Calculated properties

UAs₂ (P4/nmm) by r2SCAN+D4 (remark: in its own antiferromagnetic order) -> total magnetic moment per atom 0.00 μ_B/atom